Ni₂Se₃S (C2/m, #12), C2/m-type order, 29% pairs of dissimilar atoms | rev-vdW-DF2 | N(E) within ~0.4 eV of E_F 0.502 states/eV per atom | relative energy taking the C2/m atomic ordering with 42% unlike-species pairs as zero -1.909 meV/atom